Calculated properties

PET-MAD-S 1.6 (machine-learned potential) gives Na3Tl2Br5 [C2/m] a volume of 31.3 Å³/atom.
HSE06 hybrid DFT predicts that germanium-site aluminum in Rh3Ge2 [P-3m1] (1 in 12) (remark: doubtful) has a density of states within about 0.4 eV of the Fermi level of 0.263 states/eV per atom.
HSE12s predicts that RuIr2Co9 [P-6m2] has a largest spin moment on one atom of 2.378 μB.
r2SCAN meta-GGA gives a neutral vacancy on the magnesium sublattice (next to 2 Bi, 4 Mg and 6 Sn) in Mg6Sn5Bi [C2/m] (24-atom cell) a density of states within about 0.4 eV of the Fermi level of 0.377 states/eV per atom.